Calculated properties

- MgCd4Zn2Te7 in Imm2, no. 44, neutral native Te interstitial, 28-site supercell, all Δμ = 0 relative to the elemental phases: DFT-HSE06 formation energy E_f 1.86 eV
- A15 Mo3Si in Pm-3n, no. 223, substitutional Nb on the Si site, 1 in every 8 substituted: DFT-HSE06 average DOS within approximately ±0.4 eV of the Fermi level 0.424 states/eV per atom
- Si2CSn in P2/m, no. 10: DFT (LDA) (remark: doubtful: it includes the strain energy of another functional's geometry) enthalpy of formation 0.43 eV atom⁻¹
- (001) VOF surface in P4_12_12, no. 92, thickness t = 7.6 Å: DFT-r2SCAN E_surf 1.55 J/m^2
- In6AlGaSe6S2 in P1, no. 1: PBE0 calculated band gap 2.24 eV
- (111) Ca2RuH6 surface in Fm-3m, no. 225, thickness t = 4.1 Å: DFT-HSE06 E_surf 0.55 J/m^2
- Ca2Ag3Ga4Al in P-4m2, no. 115: DFT-r2SCAN average DOS within approximately ±0.4 eV of the Fermi level 0.400 states/eV per atom
- HfRh3Ge2 in P6_3/mmc, no. 194: DFT-r2SCAN unit-cell parameter a 4.243 Å, unit-cell parameter c 11.65 Å
- (11-20) VMoN2 surface in P-6m2, no. 187, thickness t = 5.6 Å: DFT-PBEsol E_surf 2.94 J/m^2
- ZrTi3Mn2 in P4/mmm, no. 123, substitutional vanadium on the Mn site, 1 in every 8 substituted: DFT-HSE06 average DOS within approximately ±0.4 eV of the Fermi level 0.715 states/eV per atom, electron spin polarization in an energy window around EF -31.93 %, net spin magnetization integrated over the cell 7.368 Bohr magnetons, maximum site-projected spin moment 3.523 Bohr magnetons
- Ta3Rh in Pm-3n, neutral Ta-on-Rh antisite, 32-atom cell, Rh-rich: DFT-r2SCAN formation energy E_f 1.90 eV
- (100) CaIrGa3 surface in I4mm, no. 107, thickness t = 8.4 Å: r²SCAN+SOC (remark: doubtful: it includes the strain energy of another functional's geometry) E_surf 0.99 J/m^2
- Mo4S7Te in P3m1, neutral S vacancy (site 3 of 7), 36-atom cell: r²SCAN+D3(BJ) average displacement of first-nearest-neighbor atoms away from the defect site 0.005 Å, maximum change in position of a host atom 0.099 Å
- (100) CsTaSBr4 surface in C2, no. 5, thickness t = 11.3 Å: DFT-PBEsol conduction band minimum below the vacuum level 4.58 eV
- Pt8In2P in Cmmm, no. 65, substitutional Ag on the In site, 1 in every 6 substituted: DFT-HSE06 average DOS within approximately ±0.4 eV of the Fermi level 0.442 states/eV per atom
- C14 TaCo2 in P63/mmc: HISS average DOS within approximately ±0.4 eV of the Fermi level 0.379 states/eV per atom, electron spin polarization in an energy window around EF 10.85 %, maximum site-projected spin moment 2.179 Bohr magnetons
- A15 Ta3Sn: optB88-vdW average DOS within approximately ±0.4 eV of the Fermi level 1.001 states/eV per atom
- Ba3SiCl2 in Immm, Te substituting for Cl, 1 in 10: DFT-HSE06 calculated maximum gap around the Fermi energy 0.249 eV, calculated energy gap between occupied and unoccupied states 0.000 eV
- (110) YNiF5 surface in C2/c, no. 15, thickness t = 10.1 Å: DFT-HSE06 (remark: not the ground state) magnetization M 0.29 Bohr magnetons per atom
- MgCo5Ga4 in P4/mmm: r²SCAN+rVV10 (remark: doubtful: it includes the strain energy of another functional's geometry) enthalpy of formation -0.12 eV atom⁻¹
- V3Ir5 in Amm2, no. 38: N12 average DOS within approximately ±0.4 eV of the Fermi level 0.902 states/eV per atom
- Nb2Cu3Al in P6_3/mmc, no. 194: DFT-HSE06 average DOS within approximately ±0.4 eV of the Fermi level 0.545 states/eV per atom, electron spin polarization in an energy window around EF -48.04 %, maximum site-projected spin moment 0.717 Bohr magnetons
- CaNiGe in P4/nmm, no. 129, substitutional Ga on the Ge site, 1 in every 8 substituted: DFT (LDA) average DOS within approximately ±0.4 eV of the Fermi level 0.744 states/eV per atom
- CaCuW2O8 in P-1, neutral Cu-on-W antisite, 36-atom cell: HSEsol calculated energy gap between occupied and unoccupied states 1.805 eV, net spin magnetization integrated over the cell 4 Bohr magnetons, maximum site-projected spin moment 0.876 Bohr magnetons